| Compound | Space group | Theory | Result |
|---|---|---|---|
| Si4C3Ge | P3m1 | LDA | mean density of states in a window of roughly ±0.2 eV centred on EF 0.216 states/eV per atom |
| ordered Si0.5Ge0.5 | R-3m, rhombohedral | HSE03 | computed minimum direct energy gap 0.934 eV |